r²SCAN predicts that intermetallic LaTi3SnBi3 (Fmmm) has a ΔHf of -0.56 eV per atom. PBE predicts that the (0001) facet of intermetallic Ba2Ce4Rh11 (P-3m1) has a surface energy per unit area of 0.15 J m⁻². r²SCAN gives the lanthanum tungsten nitride La3W2N6 (I4/mmm) a ΔHf of -1.30 eV per atom. r²SCAN predicts that the (0001) facet of magnesium hafnium nitride MgHfN2 (R-3m) has a r2SCAN E_ads(CH4, molecular) of -0.14 eV.